DFT results

With r2SCAN ΔSCF on r2SCAN+rVV10 geometries, we obtain for a surface Zn atom (bonded to 3 O, and to O of the adsorbate; 1.2 Å below the adsorbate-free surface's top heavy atom) beside the adsorbed product of the step O-H* + Ti(OiPr)4 → O-Ti(OiPr)3* + iPrOH on hydroxylated wurtzite ZnO(0001) (5.6 bridging OH/nm²) (adsorbate coverage of 0.92 per nm²) (remark: its lab check passed, but had no case like this; the slab has an unscreened polarization field; the slab's own field lowers the top's lines by roughly 0.2 eV against the substrate's; the product may have lower forms) a Zn 2p3/2 relative binding energy (substrate line set to zero) of 0.23 eV and an initial-state Zn 2p3/2 chemical shift referenced to the substrate signal of 0.11 eV.